formula  symmetry  system  experiment  theory  result
Cu3Ga2Ir4  P-3m1  -  -  r²SCAN+SOC  DOS within ~0.2 eV of EF 0.732 states/eV per atom
AgAu2CaZn2  P-3m1  -2% equibiaxial strain in (0001)  -  PBEsol  DOS within ~0.2 eV of EF 0.359 states/eV per atom; E_strained − E_unstrained 7.381 meV/atom; mean in-plane normal stress in the tension-positive convention -3.470 GPa
V2MoCr  F-43m  +1.5% biaxial strain in the (001) plane  -  r2SCAN  DOS within ~0.2 eV of EF 0.908 states/eV per atom; mean carrier speed at the Fermi energy 4.731 10⁵ m/s; E_strained − E_unstrained 6.838 meV/atom; mean in-plane normal stress in the tension-positive convention 5.631 GPa
WRu3  Pmmn  -  -  TM  DOS within ~0.2 eV of EF 0.994 states/eV per atom
AgCuMgSc  F-43m  -  -  vdW-DF-cx  DOS within ~0.2 eV of EF 0.678 states/eV per atom; mean carrier speed at the Fermi energy 5.095 10⁵ m/s
Mo3N4W  Pmm2  -  -  PBEsol  DOS within ~0.2 eV of EF 0.532 states/eV per atom; polycrystalline shear modulus in the Voigt-Reuss-Hill approximation 177.3 GPa; isotropic Young's modulus in the Voigt–Reuss–Hill (VRH) scheme 460.4 GPa; Poisson's ratio νH in the Hill approximation 0.299; polycrystalline longitudinal sound velocity 7.488 km/s; polycrystalline transverse sound velocity 4.012 km/s
CdCs2F6Na  Fm-3m  +2.4% equibiaxial strain in (001)  -  MS1  DOS within ~0.2 eV of EF 0.884 states/eV per atom; E_strained − E_unstrained 3.049 meV/atom; mean in-plane normal stress in the tension-positive convention 1.293 GPa
SrNi2P2  I4/mmm  -  -  PBEsol  DOS within ~0.2 eV of EF 0.630 states/eV per atom; isotropically averaged Drude plasma energy 4.634 eV; ab-plane unscreened plasma frequency 5.119 eV; unscreened plasma frequency along c 3.468 eV; direction-averaged resistivity scaling figure of merit (ρ0λ) 10.86 10⁻¹⁶ Ω m²; product of resistivity and electron mean free path in the ab plane 8.794 10⁻¹⁶ Ω m²
ReGe  P213  on the lattice of ReSi  -  r²SCAN+SOC  DOS within ~0.2 eV of EF 0.643 states/eV per atom
Nb2W3Mo4  P-3m1  +1% biaxial strain in the (0001) plane, other dimensions held  -  r2SCAN  DOS within ~0.2 eV of EF 0.438 states/eV per atom; E_strained − E_unstrained 5.897 meV/atom; mean in-plane normal stress in the tension-positive convention 5.741 GPa
AgSnY2  Fm-3m  -  -  PBEsol  DOS within ~0.2 eV of EF 0.971 states/eV per atom; mean carrier speed at the Fermi energy 2.314 10⁵ m/s; polycrystalline shear modulus in the Voigt-Reuss-Hill approximation 26.84 GPa; isotropic Young's modulus in the Voigt–Reuss–Hill (VRH) scheme 71.85 GPa; elastic stiffness coefficient c11 92.33 GPa; elastic stiffness coefficient c12 64.94 GPa
Ni5GeAl  P4/mmm  -  -  BLYP  DOS within ~0.2 eV of EF 1.021 states/eV per atom
NbSi2W  P4mm  -  -  LAK  DOS within ~0.2 eV of EF 0.386 states/eV per atom; mean carrier speed at the Fermi energy 4.447 10⁵ m/s
CuNiTe  F-43m  P = 20 GPa  -  r2SCAN  DOS within ~0.2 eV of EF 0.408 states/eV per atom; mean carrier speed at the Fermi energy 7.393 10⁵ m/s
FeLa2MnO6  R-3  -  -  optB88-vdW+SOC  DOS within ~0.2 eV of EF 0.320 states/eV per atom; highest spin magnetic moment among all atomic sites 3.449 μ_B; maximum absolute local orbital moment 0.055 μ_B
Ag2CuSn  P4/mmm  lattice fixed to that of Pd2CuSn  -  HISS+SOC  DOS within ~0.2 eV of EF 0.216 states/eV per atom; mean carrier speed at the Fermi energy 13.70 10⁵ m/s
GeSbScTe4  R3m  -1.5% equibiaxial strain in (0001)  -  rVV10  DOS within ~0.2 eV of EF 0.110 states/eV per atom; E_strained − E_unstrained 3.136 meV/atom; mean in-plane normal stress in the tension-positive convention -1.085 GPa
W3Hg  Pm-3n  on the lattice of Ta3Hg  -  HSE06  DOS within ~0.2 eV of EF 0.232 states/eV per atom
CaIn4Sb2  R-3m  -  -  r2SCAN  DOS within ~0.2 eV of EF 0.546 states/eV per atom
trigonal BaSi2  P-3m1  +3.6% shear strain between [0001] and [1-100]  -  HSE06  DOS within ~0.2 eV of EF 0.204 states/eV per atom; mean carrier speed at the Fermi energy 6.234 10⁵ m/s; E_strained − E_unstrained 5.309 meV/atom; shear stress σs 1.835 GPa
GaGeMn  P4/nmm  -  ordered moment = 1.66 μB (Cu2Sb type, for Mn, M(I) site)  BEEF-vdW  DOS within ~0.2 eV of EF 0.486 states/eV per atom; spin polarisation of the electronic states near the Fermi level 25.33 %; highest spin magnetic moment among all atomic sites 2.318 μ_B
MoSi2W  P4mm  -  -  PBEsol  DOS within ~0.2 eV of EF 0.308 states/eV per atom; mean carrier speed at the Fermi energy 4.257 10⁵ m/s; polycrystalline shear modulus in the Voigt-Reuss-Hill approximation 163.1 GPa; isotropic Young's modulus in the Voigt–Reuss–Hill (VRH) scheme 400.5 GPa; elastic stiffness coefficient c11 378.2 GPa; elastic stiffness coefficient c12 169.8 GPa
TiAu5  Cmmm  -  -  LDA  DOS within ~0.2 eV of EF 0.890 states/eV per atom; highest spin magnetic moment among all atomic sites 0.000 μ_B; spin polarisation of the electronic states near the Fermi level 19.23 %
tin(II) selenide  Fmm2  P = 2 GPa  -  vdW-DF3-opt2  DOS within ~0.2 eV of EF 0.170 states/eV per atom; mean carrier speed at the Fermi energy 5.038 10⁵ m/s